Calculated properties

Task: estimate the harmonic transition-state theory on r²SCAN+rVV10//rev-vdW-DF2 result for the reaction SiH3N(CH3)2* → N(CH3)2* + SiH3* on Si-terminated PtSi(011) (axes b < a < c) precovered with 3.8 CH3 per nm² (supercell area of 1.58 nm²) (remark: the same calculation in rev-vdW-DF2 missed its lab check on clean surfaces' barriers; may be too fast, as any rise to the separated fragments isn't counted).
Answer: log10 of the forward rate constant in s⁻¹ at 200 °C 8.5, log10 of the forward rate constant in s⁻¹ at 300 °C 9.1 and log10 of the forward rate constant in s⁻¹ at 400 °C 9.6